First-principles data

With r2SCAN+rVV10, we obtain for a slab model of the antipolar orthorhombic Pbca Hf<sub>0.5</sub>Zr<sub>0.5</sub>O<sub>2</sub> (001) surface (free-standing, 6 cation layers) (indexed on a 10.0 × 5.2 × 5.1 Å cell, Hf and Zr in alternate planes, with 2 × (O replaced by NH) on each face per 53 Å² cell) (remark: not checked against measurements) an effective coordination number in cation layer 1 from the surface, averaged over both faces of 5.1, an effective coordination number in cation layer 2 from the surface, averaged over both faces of 6.7 and an effective coordination number in cation layer 3 from the surface, averaged over both faces of 6.8.